PtSn3Se4S4 [#12] was studied in DFT-PBEsol, where its formation energy referenced to the R-3m phases of Sn3PtS8 and Sn3PtSe8 equals 6.796 meV atom⁻¹. PtSn3Se2S6 [#166] was studied in DFT-PBE (remark: doubtful: it includes the strain energy of another functional's geometry), where its formation energy referenced to the R-3m phases of Sn3PtS8 and Sn3PtSe8 equals 9.399 meV atom⁻¹.